1. SnZnTe2 in Pmn21: HSE06@PBE theoretical VBM–CBM gap 0.5 eV